crystal, case, method, remark, energy of the transition state relative to the neutral passivated site alone and a hole at the valence edge of Si0.75Ge0.25 [eV]
"Si dangling bond with three Si back-bonds near the SiO2/Si0.75Ge0.25(001) interface, the Si0.75Ge0.25 strained to Si", "0.8 Å into the Si0.75Ge0.25 from interface 2, total charge +1, reaction: Si-H → bare Si + H in a nearby bond", HSE06, one path at one site in one model; this method missed its lab check, 2.50